Calculated properties

With hybrid DFT (HSE06), we obtain for a neutral Pt vacancy in PtAgCu3 (space group I4mm) (45-atom cell) a density of states within about 0.4 eV of the Fermi level of 0.256 states/eV per atom.